Calculated properties

Calculations on Zn2Pd6B [Fm-3m] with PET-MAD-S 1.6 (machine-learned potential) (remark: without LO-TO splitting) yield a maximum zone-center phonon frequency (no LO-TO splitting) of 603 cm-1.
Calculations on rhombohedral IrCo3Ag [#160] with SevenNet-l3i5 (machine-learned potential) (remark: without LO-TO splitting) yield a maximum zone-center phonon frequency (no LO-TO splitting) of 306 cm-1.
Calculations on rhombohedral ZrNb2MoC4 [#166] with PET-OMAD-S (machine-learned potential) (remark: without LO-TO splitting) yield a maximum zone-center phonon frequency (no LO-TO splitting) of 655 cm-1.
Calculations on Ga3Cu3SeS5 [P31m] with PET-OMat-S (machine-learned potential) (remark: without LO-TO splitting) yield a maximum zone-center phonon frequency (no LO-TO splitting) of 357 cm-1.